Simulation summary

- Ge, substitutional Co dopant (Co_Ge), at the measured lattice, charge -1, spin 1, about C3v symmetry, nucleus: Ge with 1 Co at 2.39 Å and 3 Ge at 2.44 to 2.46 Å, 2.39 Å from the atom with the most spin: r2SCAN on HSE06 geometries (remark: sensitive to the k-mesh) net unpaired spin inside the atomic Voronoi polyhedron -0.083 electrons
- SiH₄(ads) → SiH₃(ads) + H(ads) on Ru(0001) at a F precoverage of 11.8 nm⁻², 1.02 nm² cell: RPBE//rev-vdW-DF2 (remark: an adsorbed state may be short-lived; the barrier may be too high, as the path starts above the reactants' lowest state; the layer rearranges into a higher form than its reference, and a lower one may exist; a lower path, on which other bonds change too, may exist; the barrier may be too low, as DFT didn't follow the whole path) reverse activation barrier from the separately adsorbed products 1.38 eV
- alpha-quartz O₂Si (P3₂21), Zr–Li complex (Zr_Si–Liᵢ), in its lowest form at each charge: r²SCAN (remark: the supercell may bias an open shell's anisotropy; not checked against measurements) slope of the defect formation energy versus biaxial strain in the (001) plane (tensile positive) for charge state 0 -252 meV/%, strain derivative of the defect formation energy for uniaxial stress along [100] (tensile strain positive), charge state 0, minimum over defect orientations -142 meV/%, highest slope of formation energy vs. tensile strain among defect orientations, uniaxial stress along [100], charge 0 -33 meV/%
- Si3N4 on the polar faces of Al0.25Ga0.75N, N atom (bonded to 1 N at 1.51 Å and 2 Si at 1.80 to 1.90 Å; 3.1 Å from the defect's centre; 2.2 Å into the amorphous Si3N4 from the interface at the N face (000-1) of Al0.25Ga0.75N) at an N dangling bond (backed by two Ga and one Al) (charge +1; 0.6 Å into the Al0.25Ga0.75N from the interface at the N face (000-1) of Al0.25Ga0.75N) in a stack: HSE06 ΔSCF (remark: atoms' shifts narrowly missed their lab check; one small model of the interface; the defect has rebonded away from its first site) ΔBE (N 1s, same atom, with defect minus without) 3.22 eV
- Si₂Ti (Cmcm), W at an interstitial site (Wᵢ): optB86b-vdW on r2SCAN geometries (remark: not checked against measurements) solution energy of W relative to bulk W 4.25 eV
- amorphous indium-zinc oxide (1:1 In:Zn), In atom (bonded to 4 O at 2.03 to 2.13 Å), defect-free, quenched sample 6: HSE06 on r2SCAN geometries (remark: such values missed their lab check, which had only other elements; a learned potential made the glass) C_Q(¹¹⁵In) -342 MHz
- defect complex of an oxygen vacancy and an added sulfur atom near the a-La₂O₃/a-SiO₂ heterointerface, 1.8 Å into the amorphous La2O3 from interface 1: HISS (remark: one site in one model; a metastable level in HSE06; the passivant doesn't stay bonded at the defect; the defect moves or rebonds away from this site; includes a wider rearrangement of the stack; an unsure charge correction; its depth differs with its charge; the same calculation in HSE06 missed its lab check) +6/+5 CTL referenced to the VBM of amorphous La₂O₃ 4.04 eV
- SiMe3Cl adsorbed on β-Si3N4(0001) with 6.0 Cl and 6.0 NH per nm², coverage 0.67 per nm², intact: RPBE-D3//r2SCAN+rVV10 (remark: not checked against measurements) binding energy to the surface (negative if bound) -0.32 eV
- Si(100)(2×1) with two Cl atoms per dimer (one on each Si), etch step ClF(g) → Cl (on the site's neighbour Si and a further Si) + F (on the site's own Si), with the surface's Si-Si parted, and Si-Cl formed (the first reaction of ClF near the Si-Si dimer bond of (*Si)2(*SiCl)SiCl), 1.18 nm² cell: r2SCAN+rVV10 (remark: a state is metallic, and so sensitive to the k-mesh) zero-point contribution to the activation barrier measured from the adsorbed reactant -0.04 eV, transition-state ZPVE relative to that of the separated reactants -0.02 eV
- a-In–Ga–Zn–O with cation ratio In:Ga:Zn = 10:1:1, O atom (bonded to 3 In; 2.75 Å from the defect) at interstitial H (charge -1; as a hydroxyl; nearest metals In at 2.7 Å, In at 2.8 Å, Zn at 2.9 Å, In at 3.2 Å and In at 3.3 Å): HSE06 on r2SCAN geometries (remark: such values missed their lab check; a learned potential made the glass; it may ionize in a larger cell; metals trap two of the electrons, and in HSE06 such forms are almost never as stable as charge +1) ¹⁷O quadrupolar coupling constant C_Q 4.24 MHz
- AlFe (Pm3̄m), in tension along [111], other stresses relaxed: r²SCAN (remark: a lower, probably false magnetic state was set aside; run without spin, though a magnetic state lies lower at the highest stress; past the first instability in r2SCAN) volume change at 17.5% tensile strain 9.9 %, volume change at 20% tensile strain 11.0 %, volume change at 22.5% tensile strain 12.2 %, volume change at 25% tensile strain 13.6 %, volume change at 27.5% tensile strain 14.7 %, volume change at 30% tensile strain 15.9 %
- gaseous Ni(CO)3(py), name: tricarbonyl(pyridine)nickel: binary-encounter-Bethe (BEB) theory on Hartree-Fock orbitals with an ωB97M-V threshold (remark: not checked against measurements; its ionization threshold is unsure) electron-impact TICS at 8 eV 0.228 Å², electron-impact TICS at 10 eV 0.728 Å², electron-impact TICS at 12 eV 1.50 Å², electron-impact TICS at 15 eV 2.85 Å²
- in-plane diffusion of the Al interstitial within the (112̄2) twin boundary in WC-type TaN: RPBE (remark: not checked against measurements; some host atoms leave their sites in the lowest form) E_seg relative to the same defect in bulk TaN (negative = bound) -8.97 eV
- a-In–Ga–Zn–O with cation ratio In:Ga:Zn = 2:3:1, O atom (bonded to 2 In and 1 Ga; to 2 In, 1 Ga and 1 Zn without the defect; 2.96 Å from the defect) at an O vacancy (charge 0; the missing O was bonded to 3 In and 1 Ga; nearest metals In at 1.7 Å, In at 2.3 Å, Ga at 2.5 Å, Ga at 2.8 Å and In at 2.8 Å): r²SCAN (remark: such values missed their lab check; a learned potential made the glass; the sign means little, as η is near 1) ¹⁷O quadrupolar coupling constant C_Q 3.55 MHz, quadrupolar asymmetry parameter η_Q 0.92
- OH/H-terminated Si₀.₅Ge₀.₅(100) (OH on Si and H on Ge of each dimer, alternating sides along the row), reacted Sn(NMe2)4 (turned into C8H26N4Sn (with H2 from the slab, on Ge)), coverage 0.82 per nm²: r2SCAN on r2SCAN+rVV10 geometries (remark: one random arrangement of the alloy; other products may be lower) vacuum level (VL) shift due to the adsorbate, referenced to the adsorbate-free surface -0.83 eV
- fluorinated monoclinic HfO2(001), with 7.6 bridging F per nm², F atom (bonded to Hf of the surface) of reacted hexafluorobutadiene (split into C4F5 (on Hf and O) and F (on Hf)), coverage 0.95 per nm²: r2SCAN on r2SCAN+rVV10 geometries (remark: one of several forms of this termination; the surface is metastable, as it has a lower form; other products may be lower) initial-state Bader charge of F (no core hole) -0.68 e, Bader atomic charge q(F) in the core-hole final state, hole charge counted 0.04 e, Bader electrons gained by the adsorbate upon core-hole creation (overestimates the charge transfer) 0.22
- N₂OSi₂, N PKA, sinoite structure, axes c < b < a, bonded to 3 Si, 200-atom cell at 0 K, kicked along [0.71 -0.33 1], 32° from pointing at a bonded neighbour, on a line that passes 0.9 Å from the Si atom 1.4 Å ahead, one trajectory after a recoil of 29.7 eV: PBEsol on r2SCAN geometries (remark: not checked against measurements) maximum potential energy along the trajectory relative to the perfect crystal 20.23 eV
- Si(CH₂SiH₃)(OH)₂-OSiH₃ cluster (modelling a low-k film or a silane monolayer) undergoing Si-O bond cleavage by HF₂⁻ in water, 3 further explicit waters, etchant at 1 mol/L, associative path: ωB97M-V/SMD//B3LYP-D4 (remark: this method missed its lab check) activation free energy at 25 °C (largest rise from the reactants or any earlier minimum) 54.2 kJ mol⁻¹, log10 k (Eyring, per bond, k in s⁻¹, 25 °C, 1 M etchant) 3.3, log10 k_Eyring (second order, per bond, k in L mol⁻¹ s⁻¹, dilute limit, 25 °C) 3.3
- BH₃ adsorbed on the Mo(321) surface precovered with 7.2 × 10^14 Cl atoms/cm², 1.11 nm² cell: optB88-vdW//rev-vdW-DF2 (remark: the same calculation in rev-vdW-DF2 missed its lab check on clean surfaces; the layer rearranges into a higher form than its reference, and a lower one may exist) ΔE_ads (negative for stable adsorption) -2.04 eV, adsorption energy penalty vs. the clean surface (positive = weaker binding) 0.60 eV
- zeta-Nb₂O₅, Nb-site Pb (Pb_Nb), with the pure elements as reservoirs: r2SCAN with HSE06 band edges (remark: not checked against measurements) defect formation energy E^f for a mid-gap Fermi level 7.95 eV, thermodynamically stable charge state at E_F = E_VBM + E_g/2 -1 e
- diamond(111) bearing one H atom on each of its top C atoms, etch step (*C)3CH + HCl(g) → (*C)3CCl + H2(g) (HCl replacing H), 0.88 nm² cell: r2SCAN+rVV10 (remark: not checked against measurements) E_ads of the reactant (negative if bound) -0.15 eV, E(separated products) − E(separated reactants) 0.60 eV, reaction energy from separated reactants to adsorbed products 0.55 eV, E_des of the gaseous product 0.05 eV
- amorphous indium-zinc oxide (2:1 In:Zn), Zn atom (bonded to 4 O; 3.34 Å from the defect) at an O vacancy holding one H (charge -1; as H on metal; the missing O was bonded to 2 In and 2 Zn; nearest metals Zn at 1.8 Å, In at 1.8 Å, Zn at 2.3 Å, In at 2.3 Å and Zn at 3.3 Å): r²SCAN (remark: not checked against measurements; a learned potential made the glass; the structure isn't a minimum in HSE06; it may ionize in a larger cell; metals trap two of the electrons, and in HSE06 such forms are almost never as stable as charge +1; without the cell's charged background, about 0.2 eV higher per unit of positive charge; with the core hole its sign may differ) Zn 1s binding energy shift without final-state effects, relative to the Zn average in the defect-free film 0.27 eV, change in the atom's initial-state Zn 1s binding energy on introducing the defect 0.07 eV
- interstitial O near the interface of monoclinic ZrO2(001) on amorphous SiO2, 2.4 Å into the monoclinic ZrO2 from interface 1, bonded to 1 O at charge +2, bonded to 1 Si + 1 Zr at charge -2: HSE (remark: one site in one model; the defect moves or rebonds away from this site; this method missed its lab check) Hubbard U of the defect level, U_eff, with q = 0 as the middle charge state 1.42 eV, Hubbard U of the defect level, U_eff, with q = -1 as the middle charge state -0.49 eV
- heavily Be-doped GaAlAs₂ (P-4m2) with 6.25% substitution on the Ga sublattice (6.8×10²⁰ cm⁻³), ordered alloy, periodic array of neutral dopants, at the undoped r2SCAN lattice, no spin-orbit coupling: TASK on r2SCAN geometries (remark: the same calculation in HSE06 missed its lab check) c-axis optical effective mass of the pure host with the Fermi level rigidly shifted to give the same hole density 0.475 m_0, optical (conductivity) effective mass of holes normal to the c axis (undoped host, RBA, same carrier density) 0.480 m_0